Calculated properties

Nb$_{2}$O$_{5}$ (P1), H interstitial defect
functional: HSE06
(+/0) thermodynamic transition level above the valence band edge: 3.04 eV
donor ionization energy (+/0): 0.01 eV

antifluorite Na$_{2}$Se, F atom occupying a Se lattice site
functional: r2SCAN+rVV10 with HSE06 band edges
(+/0) thermodynamic transition level above the valence band edge: 2.51 eV
donor ionization energy (+/0): 0.53 eV

β-InSe (P63/mmc), Cl on Se's site
functional: r2SCAN+rVV10 with HSE06 band edges
remark: further charges may be stable
(+/−) thermodynamic transition level above the valence band edge: 1.14 eV
(+/−) thermodynamic transition level below the conduction band edge: 0.06 eV

GeSiO4 (P3121), O vacancy, site 6c at 0.11 0.7 0.28
functional: r2SCAN with HSE06 band edges
remark: further charges may be stable
(2+/0) thermodynamic transition level above the valence band edge: 2.52 eV
(2+/0) thermodynamic transition level below the conduction band edge: 3.99 eV